Simulation summary

Within r²SCAN+rVV10, orthorhombic Bi$_5$Y (Cmmm) is found to have a volume of 30.4 Å³ per atom. orthorhombic FePd$_{14}$Pt (Amm2) was studied in r2SCAN, where its formation energy equals -0.04 eV per atom.